First-principles data

| Compound | Space group | System | Theory | Result |
|---|---|---|---|---|
| Zr₅C₃Bi₂ | No. 166 | - | r²SCAN | B0 139 GPa |
| Sn₂Ru₃Ta₂ | No. 160 | - | r²SCAN | B0 215 GPa |
| (1 0 1) V₂Mg₂BaO₈ surface | No. 142 | on: anion | r2SCAN+U | H adsorption energy at an anion site -0.07 eV |
| NiBe₈Zn₇S₁₆ | No. 1 | - | r²SCAN | E_form -1.0 eV per atom |